Within DFT (PBEsol), MgNb6O16 (P-1) is found to have a G of 69 GPa and a Young's modulus of 178 GPa. Within DFT (r2SCAN), V2BC (Cmcm) is found to have a ρ of 5.69 g/cm³, a decomposition energy (negative if stable) of 46 meV per atom, an E_coh of 6.51 eV atom⁻¹ and a density of states at the Fermi level of 0.49 per eV per atom.